monoclinic HfO2 (P21/c), C on O's site next to C on O's site, charge -2, at a 4-fold site of O and a 3-fold site of O, C1 symmetry; RPBE at r2SCAN's lattice; C-C bond distance at the defect site 1.557 Å
4H-SiC, scandium–carbon complex (Sc_Si–C_i), 4H polytype, charge state +1, point group Cs; PBEsol at r2SCAN's lattice; C-C bond distance at the defect site 1.281 Å
sapphire (Al2O3), carbon–carbon complex (C_Al–C_O), q = -1, point group C1; HSE06 at r2SCAN's lattice; C-C bond distance at the defect site 1.321 Å
bare Ir(111), C atom (in C10H8Ru; bonded to 2 C and Ru, and to Ir of the surface; one of 2 alike) of reacted RuCp2 (split into C10H8Ru (on Ir) and 2 × H (on Ir)), coverage 0.98 per nm²; r2SCAN+rVV10 (remark: other products may be lower); C-C bond distance 1.45 Å; C–Ru bond length 2.27 Å; distance from adsorbate C to the bonded surface Ir atom 1.98 Å; z coordinate relative to the highest non-hydrogen atom of the slab without adsorbate 2.0 Å
cubic diamond (C), silicon–carbon complex (Si_C–C_i), q = -2, point group Cs; PBEsol at r2SCAN's lattice; smallest bond length r(C–C) in the defect center 1.328 Å
bare Ru(0001), C atom (in C12H13Ru; bonded to 2 C and Ru, and to Ru of the surface) of reacted (benzene)(1,3-cyclohexadiene)ruthenium (split into C12H13Ru (on Ru) and H (on Ru)), coverage 0.99 per nm²; r2SCAN+rVV10 (remark: other products may be lower); C-C bond distance 1.44 Å; C–Ru bond length 2.20 Å; distance from adsorbate C to the bonded surface Ru atom 2.06 Å; z coordinate relative to the highest non-hydrogen atom of the slab without adsorbate 2.0 Å
a-InGaZnO4 (6.9 OH/nm²), C atom (bonded to 2 C and N) of intact adsorbed aniline, adsorbate coverage of 0.86 per nm²; r2SCAN+rVV10 (remark: one small patch, and a learned potential made the glass; the surface is metastable, as it has a lower form); C-C bond distance 1.39 Å; C–N bond length 1.42 Å; z coordinate relative to the highest non-hydrogen atom of the slab without adsorbate 0.9 Å
beta-Ga2O3 (C2/m), C on O's site next to C on O's site, charge +2, at a 3-fold site of O, C1 symmetry; RPBE at r2SCAN's lattice; C-C bond distance at the defect site 1.258 Å
cubic In2O3, carbon–carbon complex (C_O–C_O), q = +2, point group C2; PBEsol at r2SCAN's lattice; C-C bond distance at the defect site 1.267 Å
Si2N2O (Cmc2_1, No. 36), carbon–carbon complex (C_N–C_N), q = +2, point group C1; RPBE at r2SCAN's lattice (remark: the structure may be metastable in r2SCAN); C-C bond distance at the defect site 1.428 Å
monoclinic ZrO2, carbon–carbon complex (C_O–C_O), net charge 0, O site (CN = 4) + O site (CN = 3), symmetry C1; PBEsol at r2SCAN's lattice; C-C bond distance at the defect site 1.376 Å
ordered Hf0.5Zr0.5O2 (Pc, No. 7), carbon–carbon complex (C_O–C_O), polar orthorhombic phase, Hf and Zr in alternate (001) planes, charge -2, at a 4-fold site of O and a 3-fold site of O, C1 symmetry; PBEsol at r2SCAN's lattice; C-C bond distance at the defect site 1.499 Å
gaseous tris(tert-butyl)gallium (Ga(tBu)3), C atom (bonded to 3 C and Ga; one of 3 alike), isolated-molecule calculation; r2SCAN+rVV10; C-C bond distance 1.53 Å; C–Ga bond length 2.02 Å